When a Zn atom (neighbours O at 1.91, 2.01 and 2.06 Å; H at 1.63 Å; nearest metal Zn at 2.78 Å; 1.63 Å from the defect) at an O vacancy holding one H (charge 0; as H on metal; the missing O was bonded to 1 In and 2 Zn; nearest metals Zn at 1.7 Å, Zn at 2.0 Å, In at 2.3 Å, Zn at 3.0 Å and Zn at 3.1 Å) in amorphous In-Ga-Zn oxide (In:Ga:Zn = 1:1:2) is calculated with HSE06 on r2SCAN geometries (remark: not checked against measurements; a learned potential made the glass; the isotropic part lacks core polarization; this form is never the stable one in HSE06), the ⁶⁷Zn Fermi contact coupling constant is 14.5 MHz, the ⁶⁷Zn hyperfine coupling Axx (smallest-magnitude principal value) is 13.5 MHz, the principal ⁶⁷Zn hyperfine coupling constant of intermediate magnitude is 13.6 MHz and the largest-magnitude principal value of the ⁶⁷Zn hyperfine tensor is 16.4 MHz.